First-principles data

| crystal | case | functional | remark | result |
|---|---|---|---|---|
| HF adsorbed on Si/Ti-terminated Ti5Si3(0001) | - | rev-vdW-DF2 | the program warned about an electronic state | shortest bond from adsorbate F to surface Ti 2.21 Å; F-H bond length within the adsorbate 1.00 Å |
| HF adsorbed on bare TiN(100) | coverage 0.86 per nm², reacted: split into F (on Ti) and H (on Ti), 1 F-H bond opened | r2SCAN+rVV10 | - | shortest bond from adsorbate F to surface Ti 1.81 Å; shortest bond from adsorbate H to surface Ti 1.75 Å |
| SiClF3 adsorbed on Si/Ti-terminated C54-TiSi2(131) (axes a < b < c) | - | rev-vdW-DF2 | - | shortest bond from adsorbate F to surface Ti 2.26 Å; longest F-Si bond length within the adsorbate 1.62 Å; Si-Cl bond length within the adsorbate 1.99 Å |
| F2 adsorbed on bare anatase TiO2(101) | coverage 0.86 per nm², intact | r2SCAN+rVV10 | at best metastable, as a reacted form is lower in r2SCAN+rVV10 | shortest bond from adsorbate F to surface Ti 2.35 Å; largest change in F-F bond length on adsorption 0.043 Å |